Within r²SCAN+rVV10, an O₂Si≡Si• centre near the SiO₂/Si(001) interface, model 2 (0.9 Å into the amorphous SiO2 from interface 1, total charge 0, reaction: Si-H + H′2 → Si-H′ + HH′) (remark: one path at one site in one model; the same calculation in HSE06 missed its lab check) is found to have an E(initial) w.r.t. isolated passivated site (q = 0) + gas-phase H₂ of -0.01 eV, an E_TS − [E(neutral passivated site) + E(H₂, gas)] of 2.22 eV and a ΔE of the final state (reference: passivated site alone at q = 0 and free H₂) of -0.12 eV.